We ran GAM on the (100) surface of Rb2NiH4 (space group I4/mmm) (5.9 Å film) and found that its ionization potential (IP) is 3.06 eV.
We ran OFR2 on monoclinic GaLa (space group C2/c, No. 15) and found that its DOS within ~0.4 eV of E_F is 1.014 states/eV per atom.
When tetragonal InNbTi2 (space group P4/mmm, No. 123) is calculated with r2SCAN, the calculated E_gap is 0.00 eV.
We ran PBEsol on Pd5Zn (space group P-62m) (remark: without LO-TO splitting) and found that its maximum zone-center phonon frequency (no LO-TO splitting) is 222 cm^-1.